hexagonal YSH [P63/mmc, hexagonal] / DFT-HSE06 / theoretical Eg^dir: 2.901 eV
orthorhombic ordered AlP0.8As0.2 [Imm2, orthorhombic] / GFN1-xTB (tight binding) / B0: 69 GPa
orthorhombic ordered AlAs0.5Sb0.5 [Pmm2, orthorhombic] / DFT-HSE06 / theoretical bandgap: 1.2 eV
orthorhombic ordered Cd0.4Hg0.6S0.6Se0.4 [Imm2, orthorhombic], +1.2% isotropic strain within the (001) plane / DFT-r2SCAN / a-axis lattice constant: 4.308 Å / lattice parameter b: 4.312 Å / cell length c: 29.36 Å / density: 6.582 g/cm3 / average nearest-neighbour interatomic distance: 2.586 Å / shortest center-to-vertex distance in the Hg coordination polyhedron: 2.577 Å
orthorhombic HfMoPt4 [Pmmm, orthorhombic] / DFT-r2SCAN / DOS within ~0.2 eV of EF: 0.512 states/eV per atom
rhombohedral CdHfN2 [R-3m, rhombohedral], lattice parameters set to MgHfN2 values / revTPSS / theoretical bandgap: 2.0 eV
CoPdNi2 [R3m], -1.2% biaxial strain in the (0001) plane / DFT-HSE06 / DOS within ~0.2 eV of EF: 0.305 states/eV per atom / spin polarization P close to the Fermi level: -21.24 % / maximum spin magnetic moment on a single atom: 2.224 μ_B / strain energy Es: 0.477 meV per atom / mean in-plane stress σ∥ (positive = tensile): 1.403 GPa
W5Mo [P-3m1] / r2SCAN+SOC / DOS within ~0.2 eV of EF: 0.433 states/eV per atom
Ba2MgS2Br2 [I4/mmm] / DFT-PBEsol / theoretical bandgap: 2.5 eV
tetragonal MgYZn2Hg [I-4m2, tetragonal] / DFT-PBEsol (remark: doubtful: the cell is unstable against strain in DFT) / elastic modulus C11: 54.98 GPa / elastic modulus C12: 102.8 GPa / elastic modulus C13: 55.55 GPa / elastic modulus C33: 113.3 GPa / elastic modulus C44: 40.25 GPa
CaMg2In2N4 [Cm] / HSEsol / theoretical bandgap: 1.6 eV
CsRbLi2Zn2S4 [C2] / r2SCAN+SOC / harmonic mean of the directional hole effective masses: 0.734 m₀
Bi3InS6 [R3m], +3% biaxial strain in the (0001) plane / r2SCAN+D3(BJ) / strain energy Es: 14.98 meV per atom / mean in-plane stress σ∥ (positive = tensile): 3.096 GPa
tetragonal BaAgZnAs2 [I-4m2, tetragonal] / DFT-r2SCAN / ρλ product along [001]: 20.35 10⁻¹⁶ Ω m²
rhombohedral ordered In0.5Al0.5N [R-3m, rhombohedral] / DSH / theoretical Eg^dir: 3.613 eV; vs observed: In0.5Al0.5N (alloy, wurtzite, P63mc): optical gap = 2.56 eV (film, sputtered on sapphire, degenerate n-type 10^20-10^21 cm-3, Burstein-Moss shifted)
cubic RhAl3 [Pm-3n, cubic] / PET-OMAD-S (machine-learned potential) / longitudinal wave velocity of the polycrystalline aggregate: 6.762 km s⁻¹ / transverse wave speed cT in a polycrystalline solid: 3.905 km s⁻¹ / Debye temperature ΘD from the average sound velocity: 530.2 K
tetragonal LaZn3Si [I4mm, tetragonal] / PET-OMat-S (machine-learned potential) / B0: 77 GPa
1T-platinum ditelluride, +1% uniaxial deformation along [11-20] / DFT (LDA) (remark: without LO-TO splitting) / highest phonon wavenumber at q = 0 (without LO–TO splitting): 171 cm⁻¹
CuNiGe3O8 [Cm] / vdW-DF-C09 / theoretical bandgap: 0.0 eV
cubic TaRu3B [Pm-3m, cubic] / SevenNet-0 (machine-learned potential) / atomic volume: 14 Å³ per atom
tetragonal Au2CdGeTe4 [I-4, tetragonal] / DFT-PBEsol / atomic volume: 31 Å³ per atom
tetragonal W2SiP [P4mm, tetragonal] / DFT-PBEsol (remark: without LO-TO splitting) / highest phonon wavenumber at q = 0 (without LO–TO splitting): 379 cm⁻¹
cubic PdPtIn2 [Fm-3m, cubic], lattice parameters set to PdNiIn2 values / MACE-MPA-0 (machine-learned potential) / lowest zone-center optical phonon frequency (negative if imaginary): 95.91 cm⁻¹
triclinic CoPt2Pd [P-1, triclinic] / PBEsol+DMFT / largest screened d-shell local moment in the paramagnetic phase: 1.856 μ_B / max. instantaneous d moment: 1.982 μ_B